DFT results

When a nanosheet of Mo3 S5 Se1 is calculated with GGA-PBE (remark: doubtful: the cell and its end members may not have kept one structure), the alloy formation energy referenced to the corresponding MoSe2 and MoS2 sheets is -0.032 meV atom⁻¹. When a nanosheet of Mo3 S1 Se5 is calculated with Stillinger-Weber (force field) (remark: doubtful: the cell and its end members may not have kept one structure), the alloy formation energy referenced to the corresponding MoSe2 and MoS2 sheets is 5.779 meV atom⁻¹. When a nanosheet of Mo3 S2 Se4 is calculated with Stillinger-Weber (force field) (remark: doubtful: the cell and its end members may not have kept one structure), the alloy formation energy referenced to the corresponding MoSe2 and MoS2 sheets is 9.763 meV atom⁻¹.